When the gas-phase reaction AlH(CH3)F → Al(CH3) + HF is calculated with rev-vdW-DF2//PBE0-D3(BJ) (remark: the same calculation in ωB97M-V missed its lab check on main-group barriers), the activation enthalpy of an individual reaction step at 298 K is 291.4 kJ/mol. When interstitial Zn in diamond-cubic Ge in Fd-3m is calculated with r²SCAN with HSE06 band edges (remark: an unsure finite-size correction; a lower state may be missing; such peaks were too low in GaN; this method missed its lab check on levels), the luminescence peak if a centre of charge +1 captures an electron radiatively is 0.33 eV.